crystal; space group; system; theory; remark; result
intermetallic CrPd3; #139; -2.4% equibiaxial strain in (001), other strain components zero; rMS-RPBEl; -; "density of states within about 0.2 eV of the Fermi energy 1.137 states/eV per atom; spin polarization P close to the Fermi level 53.16 %; max. atomic spin moment ms 3.162 Bohr magnetons"
Pd2Se3; R-3m; at 1 GPa; hybrid DFT (HSE06); -; density of states within about 0.2 eV of the Fermi energy 0.431 states/eV per atom
NbC2; P6/mmm; on the lattice of NbB2; DFT (LDA); -; "density of states within about 0.2 eV of the Fermi energy 0.497 states/eV per atom; average Fermi velocity 7.737 10⁵ m/s"
TaNb3Ru2Si4 (tantalum niobium ruthenium silicide); #8; -; r2SCAN+rVV10; -; density of states within about 0.2 eV of the Fermi energy 0.579 states/eV per atom
Co4Pd3; C2/m; no spin; BEEF-vdW; -; density of states within about 0.2 eV of the Fermi energy 2.679 states/eV per atom
Zr2PdSi2 (zirconium palladium silicide); #71; -; optB88-vdW; -; density of states within about 0.2 eV of the Fermi energy 0.676 states/eV per atom
intermetallic IrBi2; #12; -; DFT (r2SCAN); -; "density of states within about 0.2 eV of the Fermi energy 0.450 states/eV per atom; isotropic shear modulus μ (Hill approximation) 15.87 GPa; aggregate Young's modulus Y (VRH) 42.37 GPa; Poisson's ratio (Hill) 0.335; aggregate compressional wave velocity VP 2.242 km/s; S-wave velocity of the polycrystalline material 1.116 km/s"
Ag8Co; I4/mmm; -; DFT (r2SCAN); not the ground state; "density of states within about 0.2 eV of the Fermi energy 0.285 states/eV per atom; spin polarization P close to the Fermi level -13.63 %; isotropic shear modulus μ (Hill approximation) 32.79 GPa; aggregate Young's modulus Y (VRH) 89.23 GPa; elastic tensor component C11 161.8 GPa; elastic tensor component C12 62.72 GPa"
Y4SnTe4 (yttrium tin telluride); #12; biaxial ε∥ = +1.5%, (100) plane; DFT (LDA); -; density of states within about 0.2 eV of the Fermi energy 0.120 states/eV per atom
Hf2ZrSe4Te2; P-3m1; +1.5% biaxial strain in the (0001) plane; SCAN+rVV10; -; "density of states within about 0.2 eV of the Fermi energy 0.099 states/eV per atom; strain energy 3.474 meV/atom; direction-averaged in-plane stress σip (positive for tension) 1.466 GPa"
intermetallic Sr2Au3AlPb4; #115; in the Sr2Au3AlGe4 lattice; rSCAN; -; density of states within about 0.2 eV of the Fermi energy 0.313 states/eV per atom
intermetallic VZnGa2; #119; -; DFT (r2SCAN); -; "density of states within about 0.2 eV of the Fermi energy 0.449 states/eV per atom; average Fermi velocity 4.082 10⁵ m/s"
Ba2RuPbS6; P4/mmm; at 4 GPa; WC; -; "density of states within about 0.2 eV of the Fermi energy 0.593 states/eV per atom; max. atomic spin moment ms 1.718 Bohr magnetons"
Cr3Ge (chromium germanide); #225; biaxial ε∥ = +0.5%, (111) plane; DFT (LDA); -; "density of states within about 0.2 eV of the Fermi energy 1.041 states/eV per atom; average Fermi velocity 2.790 10⁵ m/s; max. atomic spin moment ms 0.000 Bohr magnetons; spin polarization P close to the Fermi level -66.77 %"
intermetallic Mn2Fe3Ni2; #107; -; DFT (r2SCAN); doubtful: the cells may be in different spin or electronic states, so their differences needn't come from the stated change; "density of states within about 0.2 eV of the Fermi energy 0.848 states/eV per atom; spin polarization P close to the Fermi level -13.57 %; max. atomic spin moment ms 3.031 Bohr magnetons"
HfNbV2N4 (hafnium niobium vanadium nitride); #123; -; HLE17; -; "density of states within about 0.2 eV of the Fermi energy 0.569 states/eV per atom; spin polarization P close to the Fermi level 60.88 %; max. atomic spin moment ms 2.289 Bohr magnetons"